Simulation summary

Calculations on a cobalt dopant on a hafnium site in baddeleyite-type HfO2 (charge +2, spin 3/2, about C1 symmetry, nucleus: Hf with 7 O at 2.02 to 2.30 Å, 3.85 Å from the atom with the most spin) with DD-PBE0 on HSE06 geometries (remark: a lower, rearranged state exists; the ground state is unsure) yield a net spin on the atom (in its Voronoi cell) of -0.019 electrons. With DD-PBE0 on HSE06 geometries, we obtain for a chromium interstitial complexed with a substitutional boron atom in diamond cubic Si in Fd-3m (charge 0, spin 5/2, about C3v symmetry, nucleus: Si with 1 B at 2.07 Å and 3 Si at 2.39 Å, 4.31 Å from the atom with the most spin) a net spin on the atom (in its Voronoi cell) of 0.013 electrons. With HSE, we obtain for an oxygen interstitial complexed with a vacant silicon site in beta-Si3N4 (charge -3, spin 1/2, about Cs symmetry, nucleus: Si with 4 N at 1.72 to 1.75 Å, 2.47 Å from the atom with the most spin, mean of 2 alike) a net spin on the atom (in its Voronoi cell) of 0.015 electrons, a net p spin on the atom (in its PAW sphere) of 0.003 electrons and a net d spin on the atom (in its PAW sphere) of 0.005 electrons. With r2SCAN on HSE06 geometries, we obtain for Mn on Si's site in 4H-SiC in P63mc (4H polytype, charge +1, spin 1, on the hexagonal site of Si, about C3v symmetry, nucleus: C with 4 Si at 1.88 to 1.90 Å, 4.73 Å from the atom with the most spin, mean of 3 alike) (remark: may be spin-contaminated) a net spin on the atom (in its Voronoi cell) of -0.006 electrons.